Task: estimate the r2SCAN+D4 result for ordered Ga1.5Al1.5P2N (No. 156) (-2.4% equibiaxial strain in (11-20)).
Answer: volume 16.2 Å³ per atom